Formula  Symmetry  Method  Result  observed
ordered Sn$_{0.5}$Ge$_{0.5}$O$_{2}$  Pc, monoclinic  PBEsol  mean electron effective mass 0.46 electron masses  -
rock-salt AgCl  Fm-3m  PET-OMat-S (machine-learned potential)  formation energy -0.57 eV per atom  formation enthalpy = -127 kJ/mol (cubic, 298 K)